Calculated properties

crystal  symmetry  system  theory  E_m [eV]
HgCd2O3  No. 166  Cd vacancy migration, ion charge: 2, path: the easiest  HSE06 on a learned potential's paths  0.80